Within optB88-vdW+SOC, MnCrAlB₂ in #12 (remark: doubtful: it includes the strain energy of another functional's geometry) is found to have an energy of mixing from Mn2AlB2 and Cr2AlB2 in the Cmmm structure of -12.77 meV/atom.